Formula, Space group, System, Theory, Remark, Result
a-In–Ga–Zn–O with cation ratio In:Ga:Zn = 3:1:2, -, "O atom (bonded to 2 Ga and 1 Zn; 3.29 Å from the defect) at an O vacancy with one H 2.8 Å away (charge -1; as H on metal; the missing O was bonded to 1 In, 1 Ga and 2 Zn; the metals nearest to the vacant site are Ga at 1.5 Å, In at 1.8 Å, Zn at 2.7 Å, Zn at 2.9 Å and Zn at 3.0 Å)", DFT (r2SCAN), "not checked against measurements; a learned potential made the glass; it may ionize in a larger cell; metals trap two of the electrons, and in HSE06 such forms are almost never as stable as charge +1; without the cell's charged background, about 0.2 eV higher per unit of positive charge; with the core hole its sign may differ", "initial-state contribution to the O 1s binding energy shift from the average over O atoms in the defect-free film -0.32 eV; O 1s binding energy shift in the initial-state approximation, relative to the same atom without the defect -0.24 eV"
a-In–Ga–Zn–O with cation ratio In:Ga:Zn = 5:1:3, -, "O atom (bonded to 4 In and 1 Zn; 3.44 Å from the defect) at two interstitial H from a split H2 (charge 0; as one H on metal and a hydroxyl; the metals nearest to either H are Zn at 1.7 Å, Zn at 2.0 Å, In at 2.5 Å, In at 2.6 Å and In at 2.6 Å)", DFT (r2SCAN), such values missed their lab check; a learned potential made the glass, ¹⁷O C_Q 3.25 MHz; quadrupolar asymmetry parameter η_Q 0.34
rutile GeO2, No. 136, "point defect W_Ge, orientation-averaged, 1E20 defects/cm3, defect charge +1 e, 1 unpaired e⁻, free-carrier scattering not included", HSE06 (partly with r²SCAN force constants) + T-matrix and Boltzmann transport, the same calculation in r2SCAN missed its lab check on dopants that give free carriers; the defect's scattering is probably a little low; leaves out scattering by the defect's spin or reorientation, lattice thermal conductivity κ_L at 300 K including only the force-constant perturbation of the defect 49.0 W/m·K
interstitial H near the interface of Si3N4 on the polar faces of Al0.25Ga0.75N, -, "5.7 Å into the amorphous Si3N4 from interface 2, the N face, (000-1), of Al0.25Ga0.75N against Si3N4, bonded to 1 N at charge +1, bonded to 1 Si at charge -1", hybrid DFT (HSE06), "one site in one model; its rebonding leaves an atom further out short of a bond; the defect moves or rebonds away from this site; the H stays a proton, with its electrons on the stack's own atoms; its depth differs with its charge; this method missed its lab check", effective U for charge state 0 -3.78 eV
AlN, -, "point defect Mn_Al, charge 0, spin 2, about C3v symmetry, nucleus: Al with 4 N at 1.89 to 1.90 Å, 3.06 Å from the atom with the most spin, mean of 3 alike", DD-PBE0 on HSE06 geometries, -, aluminum-27 nuclear quadrupole coupling eQV_zz/h 1.76 MHz; atomic spin population (Voronoi partitioning) 0.003 electrons
gaseous SF2Br, -, name: bromodifluorosulfur, G0W0@ωB97X-D3(BJ)//ωB97X-D3(BJ), not checked against measurements, "IE of occupied level 13, numbered from the top with degenerate levels merged 22.5 eV; IE of occupied level 14, numbered from the top with degenerate levels merged 23.3 eV; IE of occupied level 15, numbered from the top with degenerate levels merged 26.7 eV; IE of occupied level 16, numbered from the top with degenerate levels merged 36.8 eV; IE of occupied level 17, numbered from the top with degenerate levels merged 37.3 eV"
Te-site-doped 2H-MoTe2 (P63/mmc) with an atomic ratio Br/(Te + Br) of 1.56% (4.1×10²⁰ cm⁻³), -, "bulk vdW solid, neutral dopant array, undoped-host lattice parameters from r2SCAN+rVV10, site point group 3m, SOC off", LAK on r²SCAN+rVV10 geometries, "not checked against measurements; another form is close in energy, and other methods may prefer it", impurity potential seen by electrons 0.05 eV from E_C at a crystal momentum transfer of 0.89 Å⁻¹ (rms matrix element × V_cell) 42 eV Å³
"hydroxylated monoclinic ZrO2(-111), with 4.5 bridging OH per nm²", -, "Si atom (bonded to 3 H and Si) of intact adsorbed Si2H6, coverage 0.75 per nm²", PBEsol ΔSCF on r²SCAN+rVV10 geometries, "its lab check passed, but had no case like this; a bond of the surface opens", "Si 2p3/2 BE (vs. E_vac of the adsorbate-free surface, one-point calibration to experiment) 104.27 eV"
Al(CH3)I* → Al(CH3)* + I* on Cu(111), -, -, harmonic transition-state theory on optB88-vdW//rev-vdW-DF2, the same calculation in rev-vdW-DF2 missed its lab check on barriers, "common logarithm of the rate constant of the back reaction in s⁻¹ per site, at 300 °C and unit coverages 11.2"
a-In–Ga–Zn–O with cation ratio In:Ga:Zn = 2:1:2, -, "Zn atom (bonded to 4 O at 1.88 to 2.03 Å), pristine, quenched model 7", LAK on r²SCAN geometries, such values missed their lab check; a learned potential made the glass, ⁶⁷Zn quadrupolar coupling constant C_Q 19.0 MHz
o-HfO2, No. 29, "H_i–Ti_Hf center, charge -2, spin 1/2, about C1 symmetry, nucleus: Hf with 7 O at 2.02 to 2.30 Å, 3.72 Å from the atom with the most spin", DD-PBE0 on HSE06 geometries, hardly checked against measurements for such a metal; the electron may be partly the host's own; the isotropic part lacks core polarization, A_iso(¹⁷⁷Hf) 4.05 MHz; ¹⁷⁷Hf anisotropic hyperfine parameter b (A∥ = a + 2b) 0.17 MHz
Si dangling bond (backed by two Si and one Ge) with added F near the interface of nitrided SiO2 on Si0.75Ge0.25(110) strained to Si, -, 1.0 Å from interface 2 on the Si0.75Ge0.25 side, HISS, "one site in one model; the site was built around H, so may be tight; a lower structure may be missing; not checked against measurements", "energy change upon passivation, with atoms supplied by or released as F2 molecules and the Fermi energy at the center of the Si0.75Ge0.25 bandgap (negative when exothermic) -5.06 eV; passivation energy ΔE_pass with HF as precursor and 1/2 H2 as by-product (negative = exothermic), E_F at midgap of Si0.75Ge0.25 -2.02 eV"
bare RuO2(110), -, "etch step CHF3(g) → CHF2 (on 1 O and 1 Ru) + F (on 1 Ru) (CHF3 breaking its C-F bond), 1.18 nm² cell", transition-state theory on RPBE//r²SCAN+rVV10, not checked against measurements; its electronic state is in doubt; r2SCAN+rVV10's magnetism here may be an artefact, log10 of the reaction rate per free site (s⁻¹) from the gas at 1 Torr and 25 °C -30.1; log10 of the reaction rate per free site (s⁻¹) from the gas at 1 Torr and 250 °C -16.7; log10 of the reaction rate per free site (s⁻¹) from the gas at 1 Torr and 600 °C -9.3
wurtzite GaN, P63mc, "Sc on Ga's site next to interstitial N, charge -1, atom: Sc with 5 N at 1.99 to 2.12 Å, part of the defect", DFT (r2SCAN), -, ground-state Bader charge of Sc 1.83 e
NiSi, Pnma, "N-O pair (N off-centre on a vacant Ni site and O off-centre on a vacant Ni site), MnP type structure, 96-site supercell, 2.67 Å apart, on lattice sites 3.85 Å apart, sharing 1 host neighbour, N beside 3 Si and 1 Ni, O beside 3 Si", DFT (r2SCAN), "not checked against measurements; may include binding to the vacancies beside the guests; the interaction reaches far, so further shells and periodic images may matter", pair binding energy (positive when binding is favorable) 0.692 eV
gaseous AsF, -, name: arsenic monofluoride, binary-encounter-Bethe (BEB) theory on G0W0 levels//ωB97X-D3(BJ), this method missed its lab check, maximum total electron ionization cross section σ_max 4.85 Å²
β-Si3N4(0001) slab with 6.0 NH2 and 6.0 NH surface sites per nm², -, "reaction N-SiH2(NEt2)* + NH2 → N-SiH2(NEtCHMe)* + NH3 (hydrogen abstraction by a radical; following N-H* + SiH2(NEt2)2 → N-SiH2(NEt2)* + HNEt2; the grafted Si is bonded to one NH of the surface), simulation box cross-sectional area: 1.50 nm2", r²SCAN+rVV10, charges from the smooth valence density, net charge on the reacting C atom from Bader analysis of the transition state 0.37 e; net charge on the reacting H atom from Bader analysis of the transition state 0.17 e; net charge on the reacting N atom from Bader analysis of the transition state -0.98 e
the gas-phase protolysis Pt(CH3)3Cp + HBr → Pt(CH3)3Br + CpH, -, -, transition-state theory with Eckart tunneling on PBE0-D3(BJ)//ωB97X-D3(BJ), the same calculation in ωB97M-V missed its lab check on rates, log10(k_∞/cm³ molecule⁻¹ s⁻¹) at 100 °C -22.6; log10(k_∞/cm³ molecule⁻¹ s⁻¹) at 200 °C -20.7; log10(k_∞/cm³ molecule⁻¹ s⁻¹) at 300 °C -19.4; log10(k_∞/cm³ molecule⁻¹ s⁻¹) at 400 °C -18.5
bare W(110), -, "Cl atom (in ClOW; bonded to W, and to W of the surface) of reacted WOCl4 (split into ClOW (on W) and 3 × Cl (on W)), coverage 0.88 per nm²", r²SCAN ΔSCF on r²SCAN+rVV10 geometries, "its lab check passed, but had no case like this; other products may be lower", BE(Cl 2p3/2) relative to the Fermi edge with single-line experimental calibration 199.00 eV
amorphous InGaZnO4, -, "O atom (neighbours Ga at 1.82 Å (which has 4 O), Ga at 1.86 Å (4 O), In at 2.23 Å (6 O); 2.54 Å from the defect) at an O vacancy with one H 2.3 Å away (charge +1; as H on metal; the missing O was bonded to 1 In, 1 Ga and 2 Zn; the metals nearest to the vacant site are Ga at 2.0 Å, Zn at 2.2 Å, Zn at 2.4 Å, In at 3.0 Å and Ga at 3.1 Å)", HSE06 ΔSCF on r²SCAN geometries, "not checked against measurements; a learned potential made the glass; without the cell's charged background, about 0.2 eV higher per unit of positive charge", "E_B(O 1s) − ⟨E_B(O 1s, defect-free film)⟩ 0.54 eV"
amorphous SiO2 with 4.1 OH per nm², -, "reaction O-H* + SiH3Cl → O-SiH3* + HCl (first ligand exchange), 1.45 nm² cell", transition-state theory on HSE06-D3(BJ)//r²SCAN+rVV10 with a ωB97M-V cluster correction, r2SCAN+rVV10 missed its lab check on barriers; one patch of a glass that a learned potential made, "log10 of the reaction rate per free site (s⁻¹) from the gas phase at 1 Torr and 100 °C -6.4; log10 of the reaction rate per free site (s⁻¹) from the gas phase at 1 Torr and 200 °C -4.9; log10 of the reaction rate per free site (s⁻¹) from the gas phase at 1 Torr and 300 °C -3.8; log10 of the reaction rate per free site (s⁻¹) from the gas phase at 1 Torr and 400 °C -3.1; log10 surface reaction rate constant (s⁻¹, from the adsorbed state, 100 °C) -3.8; log10 surface reaction rate constant (s⁻¹, from the adsorbed state, 200 °C) -0.6"
"Ce-doped t-Hf0.5Zr0.5O2 (P42/nmc, 12.5% Ce on cation sites)", -, "ε_xx = ε_yy = -2% referred to the polar phase's (001) plane, this phase's own lowest-energy orientation, one SQS realization, Hf14Zr14Ce4O64", DFT (r2SCAN), the same calculation in r2SCAN+rVV10 missed its lab check; the tetragonal cell has distorted in this method, ΔE vs. polar Pca21 film 11.2 meV per formula unit
aqueous-phase conversion of [TeO(C2H4NO2)(OH)4]⁻ to [TeO2(C2H4NO2)(OH)3]²⁻ with release of H⁺, -, "ligand, in any protonation state: glycinate", ωB97M-V/SMD//B3LYP-D4 with no outer waters and a literature proton hydration energy, this method missed its lab check; the method's mean absolute error on like measurements is 4.1 log units, acidity constant pK_a at 25 °C 11.4; standard molar Gibbs energy of reaction at 25 °C 65.0 kJ/mol
bare Al(111) surface, -, "Si atom (bonded to 3 Cl and Si) of intact adsorbed Si2Cl6, adsorption density 0.91 nm⁻²", PBEsol ΔSCF on r²SCAN+rVV10 geometries, "not checked against measurements; partly dissociated, with a bond stretched by over 18%; at best metastable, as a reacted form is lower", "Si 2p3/2 CLS (reference: Si bonded to 3 Cl and Si in Si2Cl6 gas, adsorbate-free surface WF added) -2.69 eV"
an α-In2Se3-type monolayer of AlInSe3 (Se-Al-Se-In-Se from the bottom), -, "the polar form is the one with its fourfold metal below, in a form with sixfold metals and the middle anion off-centre, on its own relaxed lattice", DFT (r2SCAN), not checked against measurements, total energy minus that of the polar structure 178.52 meV per 5-atom cell
"SiOₓ (amorphous, x = 1.75, cell formula Si40O70)", -, "one NH3 molecule, at one cell's bottleneck, in a ring of 10 Si and 9 O atoms, centred 1.86 Å from the nearest atom of the undisturbed glass, closest contact H to O 2.09 Å", rev-vdW-DF2 on r²SCAN+rVV10 geometries, not checked against measurements; the glass is a bond-switching model; a lower path may be missing, "permeation barrier (highest point on the lowest-barrier path through the glass, relative to the free gas) 0.53 eV; E_TS − E_min for diffusion (TS: highest point of the easiest path through the glass, min: lowest-energy site) 1.21 eV"
rhombohedral perovskite LaAlO3, -, "V_La–F_O center, ground-state configuration in each charge state", hybrid DFT (HSE06), "rough, as the host's stress is far from linear; the supercell may bias an open shell's anisotropy; it may have changed its form; not checked against measurements", "formation enthalpy change of the defect in charge state -1 with -2% equibiaxial strain in the (001) plane, Fermi energy at the valence-band edge 100 meV; change in defect formation energy at +1% strain under uniaxial stress along [100] for charge state -1, most favorable orientation, Fermi level at the VBM -29 meV"
interstitial In near the interface of amorphous HfO2 on amorphous In3GaZn2O8, -, "0.7 Å into the amorphous In3GaZn2O8 from interface 1, bonded to 5 O at charge +3, bonded to 1 Hf + 3 O + 1 Zn at charge +1", hybrid DFT (HSE06), one site in one model; one charge is only metastable; the glass itself may hold the carrier; this method missed its lab check, "defect level (+3/+1) above E_V of a-HfO2 2.69 eV; E_c − E(+3/+1), amorphous HfO2 2.86 eV"
the gas-phase oxidative addition Pt(CH3)2(CO) + CH4 → PtH(CH3)3(CO), -, -, CCSD(T)//ωB97X-D3(BJ), "the same calculation in ωB97M-V missed its lab check on transition metals' reaction enthalpies; a species has a lower, rearranged form", ΔH of reaction at 298 K 116.3 kJ/mol
N_O near the interface of SiO2 with the polar (0001) and (000-1) faces of 4H-SiC, -, "depth 0.9 Å in a-SiO2 from interface 1, on Si-face 4H-SiC (0001), site with 2 Si bonds", hybrid DFT (HSE06), one site in one model; its rebonding leaves an atom further out short of a bond; this method missed its lab check, effective U for charge state 0 1.14 eV
a-SiO2 between two Ru(0001) contacts (1.1 extra O/nm²), -, O atom (bonded to 1 Nb at 1.80 Å and 1 Ru at 2.05 Å with an angle of 98°; bonded to the added Nb; 2.1 Å into the amorphous SiO2 from the electrode's outer plane) at Nb on Si's site (2.5 Å into the amorphous SiO2 from the electrode's outer plane) in a stack, LAK ΔSCF on r²SCAN geometries, atoms' shifts narrowly missed their lab check; one small model of the interface, O 1s core-level shift relative to the same atom in the defect-free structure 0.46 eV
dissociation of adsorbed CH3OH into adsorbed CH2OH and H on the Rh(211) surface precovered with 1.7 MeCp ligands per nm², -, slab area 1.78 × 10⁻¹⁴ cm² per cell, rev-vdW-DF2, the layer has a lower arrangement that the search missed, "C–H distance in the transition state, breaking bond 1.45 Å; magnitude of the TS imaginary frequency with the slab atoms held fixed 827 cm^-1; net adsorbate charge at the transition state from Bader analysis -0.05 e; zero-point energy contribution to the forward activation barrier -0.16 eV"